Simulation summary

Formula, Symmetry, System, Theory, Remark, Result
ZnO, -, "complex formed by a substitutional S impurity at the O site and an O vacancy, charge +1, spin 1/2, about Cs symmetry, nucleus: Zn with 3 O at 1.91 to 1.94 Å, 3.51 Å from the atom with the most spin", HSE06, this charge is never the stable one, quadrupole coupling constant of ⁶⁷Zn 52.9 MHz; quadrupolar asymmetry parameter ηQ 0.23; atomic spin population (Voronoi partitioning) 0.075 electrons; integrated s spin density inside the atomic PAW sphere 0.003 electrons; PAW-sphere p spin population of the atom 0.009 electrons; d-projected spin magnetization within the atom's PAW sphere 0.005 electrons
InGaZnO4, P2/m, "complex formed by a substitutional Mg impurity at the Zn site and a substitutional W impurity at the In site, Ga and Zn ordered in rows, charge +1, spin 1, on the In site with 6 O at a mean 2.19 Å, about C1 symmetry, nucleus: Zn with 4 O at 1.96 to 2.04 Å, 3.55 Å from the atom with the most spin", HSE06, sensitive to the k-mesh, quadrupole coupling constant of ⁶⁷Zn 7.94 MHz; quadrupolar asymmetry parameter ηQ 0.35; atomic spin population (Voronoi partitioning) 0.002 electrons; integrated s spin density inside the atomic PAW sphere 0.001 electrons; PAW-sphere p spin population of the atom 0.001 electrons